Calculated properties

r2SCAN meta-GGA predicts that GaY$_4$Se$_3$ (Pm-3m, cubic) has a wavelength at the reflectance minimum of 550 nm and a reflectance R(λ$_{dip}$) of 30 %.
r2SCAN meta-GGA predicts that IrScLa (Pnma, orthorhombic) has a wavelength at the reflectance minimum of 420 nm and a reflectance R(λ$_{dip}$) of 41 %.
r2SCAN meta-GGA gives CaIr2GeSi (I4mm) a wavelength at the reflectance minimum of 430 nm and a reflectance R(λ$_{dip}$) of 32 %.
r2SCAN meta-GGA gives MgCu2Zn6 (Immm) a wavelength at the reflectance minimum of 660 nm and a reflectance R(λ$_{dip}$) of 68 %.
r2SCAN+rVV10 gives NbSe$_2$S (P2$_1$/m, monoclinic) a wavelength at the reflectance minimum of 470 nm and a reflectance R(λ$_{dip}$) of 31 %.
r2SCAN meta-GGA predicts that Yb3Si5 (P-62m) has a wavelength at the reflectance minimum of 610 nm and a reflectance R(λ$_{dip}$) of 47 %.
r2SCAN meta-GGA gives Ir$_4$MgSc$_3$ (R-3m, rhombohedral) a wavelength at the reflectance minimum of 400 nm and a reflectance R(λ$_{dip}$) of 32 %.
r2SCAN meta-GGA gives Zn$_3$Pd$_2$CoHf$_3$ (P-62m, hexagonal) a wavelength at the reflectance minimum of 580 nm and a reflectance R(λ$_{dip}$) of 47 %.